Computed values

Formula; Space group; Case; Functional; E(ε) − E(0) [meV atom⁻¹]; Shear stress σs [GPa]
Sr2Hf2Pb2Bi; No. 9; under +1.5% shear between [001] and [010]; PET-OMAD-S (machine-learned potential); 0.260; 0.208